Compound & Symmetry & System & Theory & Density of electronic states g(E) within roughly 0.4 eV on either side of the Fermi level [states/eV per atom] \\
\hline
Mo$_{3}$NbSe$_{4}$Te$_{4}$ & P3m1 & In$_\text{Mo}$ center (next to 6 Se), 1 in 9 & r2SCAN meta-GGA & 0.472 \\
Cu4Al3 & R3m & Zn substituting for Al (site 3 of 3), 8.33% Zn & DFT-LDA & 0.290 \\
Al$_{4}$In$_{3}$MgSr$_{2}$ & P$\bar{4}$m2 & Ga$_\text{Al}$ center (site 1 of 3), 1 in 16 & r2SCAN meta-GGA & 0.245 \\
Al$_{7}$Ag$_{4}$ & P1 & - & TASK & 0.277 \\